Formula	Space group	Method	Remark	Cd2HgS3–Zn2HgS3 mixing energy (Cmc21 endmembers as reference) [meV per atom]
monoclinic HgCdZnS3	Cc	rev-vdW-DF2	doubtful: it includes the strain energy of another functional's geometry	1.226